optB86b-vdW predicts that a 6L WS2 stack with AbA BcB CaC BcB CaC BcB stacking (stacking notation starts at the bottom, capitals mark anions) (remark: not checked against measurements; this method probably binds layers somewhat too strongly) has an areal binding energy per interlayer interface of 25.14 meV/Å^2.
HISS gives Ga on Si's site next to In on Si's site in diamond cubic Si (Fd-3m) (net spin 0 μB at charge 0 and 1 μB at charge -1) (remark: such values missed their lab check) a luminescence band width at 0 K for capture of an electron by the defect with charge 0 of 0.17 eV and a PL band width W(0 K) for hole capture by the -1 state of 0.14 eV.
DFT (r2SCAN) predicts that an O atom (bonded to 4 Zn; 2.88 Å from the defect) at an O vacancy (charge 0; the missing O was bonded to 1 Ga and 3 Zn; nearest metals Zn at 1.4 Å, Zn at 1.8 Å, Zn at 1.8 Å, Ga at 3.2 Å and Zn at 3.2 Å) in amorphous Ga-Zn-O with Ga:Zn = 1:2 (remark: not checked against measurements; a learned potential made the glass; includes a lasting rearrangement of the glass; with the core hole its sign may differ) has an O 1s binding energy shift in the initial-state approximation, relative to the O mean in the pristine film of -0.65 eV and an initial-state ΔBE(O 1s) vs. the same atom without the defect of -0.31 eV.
HSE06 (partly with r2SCAN force constants) + T-matrix predicts that the Bi(Mg) defect in cubic MgO (Fm-3m) (defect charge of +3) (remark: not checked against measurements; the defect's scattering is probably a little low; a charged defect's resonance can depend on the cell's size) has a lowest-lying phonon scattering resonance frequency, phase-shift derived, sharp or broad of 3.8 THz.
hybrid DFT (HSE06) predicts that a vanadium atom occupying an Al lattice site in rhombohedral AlF3 (remark: a further charge may be stable; the carriers may be the host's own; a charge may not be stable; this method missed its lab check) has a maximum stable charge state, q_max of 2 e.
RPBE//rev-vdW-DF2 predicts that CH3C adsorbed on Rh(100) (periodic surface cell of 1.16 square nanometres) has an E_form per adsorbate (mean, 10.3 nm⁻², reference states CH4(g), H2(g)) of 2.45 eV.
LAK on r2SCAN geometries predicts that a Ga atom (neighbours O at 1.82, 1.88 and 1.98 Å; H at 2.13 Å; nearest metal Ga at 3.06 Å; 1.82 Å from the defect) with the most spin in its sphere at an O vacancy holding one H (charge 0; as H on metal; the missing O was bonded to 1 In and 2 Ga; nearest metals Ga at 1.8 Å, Ga at 1.9 Å, In at 2.5 Å, In at 3.3 Å and Ga at 3.4 Å) in amorphous In-Ga-O with In:Ga = 1:2 (remark: a learned potential made the glass; this form is never the stable one in HSE06) has an integrated s spin density within the atom's PAW sphere of 0.119 electrons, a p-orbital spin population in the atom's PAW sphere of 0.094 electrons and a d-projected spin population within the atomic PAW sphere of 0.004 electrons.
LAK on r2SCAN geometries gives a Ga atom (bonded to 4 O; 3.47 Å from the defect) at an O vacancy holding one H (charge -1; as H on metal; the missing O was bonded to 3 Ga; nearest metals Ga at 1.5 Å, Ga at 1.5 Å, Ga at 1.8 Å, Ga at 3.3 Å and Ga at 3.5 Å) in amorphous Ga-Zn-O with Ga:Zn = 5:1 (remark: such values missed their lab check; a learned potential made the glass; metals trap two of the electrons) a NQCC C_Q for Ga-71 of -16.6 MHz.
RPBE on rescaled r2SCAN geometries gives interstitial Ar (Ar(i)) diffusion in tetragonal IrO2 (P4_2/mnm) (remark: not checked against measurements; the small cell strains the saddle, raising its energy) a migration energy for three-dimensional diffusion excluding zero-point energy of 2.13 eV and a 3D diffusion barrier with r2SCAN zero-point correction of 2.11 eV.
ωB97M(2) with measured sublimation enthalpies predicts that the reaction Ru(cymene)(chd)(g) + 5/2 (CH3)3CNH2(g) → Ru(s) + 47/4 C2H4(g) + 5/2 HCN(g) (chd: 1,3-cyclohexadiene, cymene: p-cymene) (remark: the same calculation in ωB97M-V missed its lab check) has a Δ_rH(298 K) of 12.63 eV.
DD-r2SCAN predicts that As on Ga's site next to interstitial H in zinc-blende GaAs (F-43m) (net spin 0 μB at charge +1 and 1 μB at charge 0, in a metastable form at charge +1) (remark: one charge is never the lowest (negative U)) has a ΔQ (+1/0) of 1.49 amu^½ Å and a largest single-atom relaxation between charge states +1 and 0 of 0.06 Å.
rev-vdW-DF2 predicts that adsorbed CH3CCH on Al-terminated NiAl(100) has a ΔE_ZPE upon adsorption of 0.03 eV, a Bader charge on the adsorbate (net) of -2.32 e, a work function change upon adsorption at one adsorbate per 1.0 nm² of -0.03 eV and an ω_max of the adsorbate (harmonic) of 2967 cm^-1.
RPBE predicts that a Zn adatom on Au(100) (remark: the same calculation in r2SCAN+rVV10 missed its lab check on metal adatoms) has an atomic adsorption energy with respect to the isolated atom (negative means binding) of -1.105 eV.
ωB97X-D3(BJ) predicts that the gas-phase protolysis Ni(acac)2 + CH3CH(CH3)OH → Ni(CH3CH(CH3)O)(acac) + Hacac (Hacac: acetylacetone (enol), acac: acetylacetonate) has a second reactant's reacting H–O bond length of 0.96 Å and a H–O Mayer bond order in the second reactant (reacting bond) of 0.98.
RPBE//rev-vdW-DF2 gives the reaction Ti(cyclo[CCHCHCHCH])(N(CH3)2)3* → Ti(N(CH3)2)3* + cyclo[CCHCHCHCH]* on Si/Ti-terminated C54-TiSi2(131) (axes a < b < c) (remark: this method puts whole depositions too far uphill; an adsorbate's ring lies on the surface, and has nearly left its metal) a reaction energy E_rxn, non-interacting separate adsorbates of -2.11 eV.
r2SCAN ΔSCF on r2SCAN+rVV10 geometries gives a C atom (in C4H10O3P; bonded to 2 H and 2 C; one of 2 alike) of reacted BuPO3H2 (split into C4H10O3P (on Mo) and H (on O)) on Mo(110)-(2×1) with 0.5 ML of O in threefold hollow sites (coverage = 0.55/nm2) (remark: its lab check passed, but had no case like this; other products may be lower) a BE(C 1s) relative to the Fermi edge with single-line experimental calibration of 285.06 eV.
DFT (r2SCAN) gives the (111) cubic AlAs surface (F-43m) (As atom 0.95 Å beneath the outermost atom on one side of a stepped slab, thickness 19.7 Å, in-plane cell 8.03 Å × 8.03 Å, cell angle 60°) (remark: may depend on the slab's thickness) a Bader charge of -1.95 e and a shortest As-Al interatomic distance of 2.41 Å.
r2SCAN on HSE06 geometries gives the Al(La) defect in A-type La2O3 (charge -1, spin 1/2, about Cs symmetry, nucleus: La with 7 O at 2.35 to 2.70 Å, 8.62 Å from the atom with the most spin) (remark: hardly checked against measurements for such a metal; the cell is far too small for this state; the orbital term is left out, and may be large; the isotropic part lacks core polarization) an isotropic part of the ¹³⁹La hyperfine tensor of 13.0 MHz and an axial component T of the ¹³⁹La A-tensor (A∥ = a_iso + 2T) of -0.31 MHz.
HISS gives a nearest-neighbor Ge(Si)–Ti(Si) pair in 4H-SiC (P6_3mc) (at the h site of Si and the k site of Si, spin moment 0 μB in charge state 0 and 1 μB in charge state -1) (remark: the pair isn't bound at some charges) a ΔQ (0/-1) of 0.79 amu^½ Å and a largest single-atom relaxation between charge states 0 and -1 of 0.08 Å.
PBEsol on r2SCAN geometries gives Re migration by the vacancy mechanism in NbB2 (P6/mmm) (on Nb's site, paired with a vacancy of Nb) (remark: not checked against measurements) a vacancy–solute binding energy, positive for attraction of 0.21 eV.
rev-vdW-DF2 predicts that a bilayer of GaSe-type GaInS2 (S-In-Ga-S from the bottom) on HfSe2 in AbC AbbA stacking (stacking order: bottom → top, anions: uppercase, in-plane lattices: strained to match) (remark: not checked against measurements; sensitive to the choice of valence shells) has a d_int (distance between the layers' facing atomic planes) of 2.985 Å.
G0W0@ωB97X-D3(BJ)//ωB97X-D3(BJ) predicts that gaseous Si(O)H (name: hydridooxosilicon) (remark: not checked against measurements) has a negative of the energy of occupied level 7 relative to vacuum, counted from the highest, degenerate levels grouped of 16.4 eV, a negative of the energy of occupied level 8 relative to vacuum, counted from the highest, degenerate levels grouped of 17.3 eV and a negative of the energy of occupied level 9 relative to vacuum, counted from the highest, degenerate levels grouped of 29.0 eV.
HISS gives the near-interfacial N_Si defect with H incorporated in Si4O5N2-on-Si(001) (7.3 Å from interface 1 on the Si side) (remark: one site in one model; one charge is only metastable; the same calculation in HSE06 missed its lab check) a defect level (+2/+1) above E_V of silicon of -0.31 eV.
harmonic transition-state theory on optB88-vdW//rev-vdW-DF2 predicts that the reaction Ti(CH3)2(Cp)* → Ti(CH3)(Cp)* + CH3* on Si-terminated TiSi(210) (axes b < c < a) (remark: the same calculation in rev-vdW-DF2 missed its lab check on barriers) has a log10 of the forward rate constant in s⁻¹ at 200 °C of 7.5, a log10 of the forward rate constant in s⁻¹ at 300 °C of 8.5, a log10 of the forward rate constant in s⁻¹ at 400 °C of 9.1 and a common logarithm of the rate constant of the back reaction in s⁻¹ per site, at 300 °C and unit coverages of 7.0.
HSE06 on r2SCAN geometries predicts that an In atom (neighbours O at 2.11, 2.12, 2.17, 2.27 and 2.30 Å; H at 1.98 Å; nearest metal In at 3.18 Å; 1.97 Å from the defect) at an O vacancy holding one H (charge +1; as H on metal; the missing O was bonded to 3 In; nearest metals In at 2.0 Å, In at 2.1 Å, In at 2.4 Å, Ga at 3.1 Å and Zn at 3.3 Å) in amorphous In-Ga-Zn-O (In:Ga:Zn = 2:3:1) (remark: such values missed their lab check, which had only other elements; a learned potential made the glass) has a ¹¹⁵In NMR quadrupolar coupling parameter C_Q of -218 MHz and a quadrupole asymmetry parameter η of 0.67.
DFT (r2SCAN) gives the Mn(Si) defect in tetragonal ZrSiO4 (I4_1/amd) a local magnetic moment on the Mn atom in charge state +1, within its PAW sphere of 1.67 μ_B, a local magnetic moment on the Mn atom in charge state 0, within its PAW sphere of 2.63 μ_B, a local magnetic moment on the Mn atom in charge state -1, within its PAW sphere of 3.47 μ_B and a local magnetic moment on the Mn atom in charge state -2, within its PAW sphere of 4.25 μ_B.
hybrid DFT (HSE06) predicts that a nearest-neighbor La(Hf)–La(Zr) pair in HfZrO4 (Pc) (polar orthorhombic phase, Hf and Zr in alternate (001) planes, charge -1, spin 1/2, about C1 symmetry, nucleus: O with 2 Hf at 2.14 to 2.21 Å, 1 O at 2.26 Å and 1 Zr at 2.26 Å, with the most spin) (remark: this charge is never the stable one; the defect's images may have set the spin's place) has a ¹⁷O hyperfine coupling (A_xx + A_yy + A_zz)/3 of -60.3 MHz, a ¹⁷O anisotropic HFCC A_aniso (A∥ = A_iso + 2A_aniso) of -88.2 MHz, a ¹⁷O quadrupole coupling constant of -8.38 MHz, a η of 0.06, an integrated spin magnetization in the atom's Voronoi volume of 0.552 electrons and a PAW-sphere s spin population of the atom of 0.011 electrons.
HSE06 on r2SCAN geometries predicts that Hg on Zn's site at the perfect basal screw dislocation in ZnO (P63mc) (Burgers vector 1/3⟨11-20⟩, line along ⟨11-20⟩, core structure: shuffle set, in the middle of a six-membered ring, one defect per 12.9 Å of line) (remark: the same calculation in r2SCAN missed its lab check in Si) has an E_b to the dislocation (q = 0, E_b > 0 attractive) of 0.66 eV.
transition-state theory on r2SCAN+rVV10 predicts that the reaction O-H* + InCp → O-In* + CpH (first ligand exchange) on hydroxylated α-Al2O3 (0001) with a bridging OH density of 15.3 nm⁻² (computational cell spanning 1.37 nm^2) (remark: this method missed its lab check on barriers) has a common logarithm of the reaction rate in s⁻¹ per open site under 1 Torr of reactant gas at 100 °C of -6.5, a common logarithm of the reaction rate in s⁻¹ per open site under 1 Torr of reactant gas at 200 °C of -4.8, a common logarithm of the reaction rate in s⁻¹ per open site under 1 Torr of reactant gas at 300 °C of -3.6, a common logarithm of the reaction rate in s⁻¹ per open site under 1 Torr of reactant gas at 400 °C of -2.8, a log10 k for the surface reaction of the adsorbed reactant (k in s⁻¹, 100 °C) of -2.1 and a log10 k for the surface reaction of the adsorbed reactant (k in s⁻¹, 200 °C) of 1.0.
r2SCAN+rVV10 gives neodymium-doped HfO2, antipolar orthorhombic phase (Pbca), 6.25% of cation sites doped, 1.56% of oxygen sites vacant as compensation (on a (111) polar-phase template at 0% epitaxial strain, in its own energetically favored orientation, one Hf30Nd2O63 quasirandom configuration) (remark: not checked against measurements) an energy referenced to the polar Pca21 film of -12.7 meV per formula unit.
HSE06 on r2SCAN geometries gives an O atom (bonded to 1 In and 2 Ga; 3.38 Å from the defect) at an O vacancy (charge +2; the missing O was bonded to 2 Ga; nearest metals Ga at 1.6 Å, Ga at 2.7 Å, Zn at 2.8 Å, Ga at 3.1 Å and In at 3.5 Å) in amorphous In-Ga-Zn-O (In:Ga:Zn = 1:3:2) (remark: such values missed their lab check; a learned potential made the glass; includes a lasting rearrangement of the glass) a ¹⁷O quadrupole coupling C_Q (eQV_zz/h) of 5.74 MHz.
HSE06 (partly with r2SCAN force constants) + T-matrix and Boltzmann transport gives B on Se's site in zinc-blende ZnSe (F-43m) (charge -1, 2 unpaired electrons, no free-carrier scattering) (remark: the same calculation in r2SCAN missed its lab check on dopants that give free carriers; the defect's scattering is probably a little low; leaves out scattering by the defect's spin or reorientation; from a small supercell, whose images affect the defect strongly) a critical defect concentration for a 10% drop in κ_L at 300 K of 3.1e+19 per cm³ and a critical defect concentration for a 50% drop in κ_L at 300 K of 5e+20 per cm³.